Computed values

Formula	System	Functional	Remark	Lower-bound estimate of the decadic logarithm of the uptake-rate ratio of Si3N4 to SiO2 at 150 °C	Lower-bound estimate of the decadic logarithm of the uptake-rate ratio of Si3N4 to SiO2 at 250 °C	Upper-bound log10 uptake-rate ratio Si3N4/SiO2 at 150 °C	Upper-bound log10 uptake-rate ratio Si3N4/SiO2 at 250 °C
a-Si3N4 (4.3 NH2/nm², 4.3 NH/nm²) vs. a-SiO2 (4.1 OH/nm²)	initial uptake of tricarbonyl(trimethylenemethane)ruthenium after the inhibitor (dimethylamino)trimethylsilane (100 Pa; a full layer wherever it stays), precursor partial pressure 10 Pa	transition-state theory on r2SCAN+rVV10 (no better than guessing on published processes)	this method missed its lab check on sticking probabilities; first steps on ideal surfaces, not a film's selectivity; one patch of a glass that a learned potential made; the limits are for a further step that takes 1 s or no time; the reference surface relaxed to a lower form; the slab has a lower form; this approach missed its lab check on selectivity; uptake on SiO2 is rough	20.0	14.7	27.7	24.6